{"formula": "low-density amorphous structure of InGaZnO4 at 5.24 grams per cubic centimetre", "case": "Zn atom (bonded to 4 O; 3.64 Å from the defect) at interstitial H (charge +1; as a hydroxyl; nearest metals In at 2.6 Å, In at 2.7 Å, In at 2.7 Å, Zn at 2.7 Å and Zn at 3.6 Å)", "xc": "HSE06 on r2SCAN geometries", "remark": "such values missed their lab check; a learned potential made the glass; the sign means little, as η is near 1", "⁶⁷Zn NMR quadrupolar coupling parameter C_Q [MHz]": 24.7}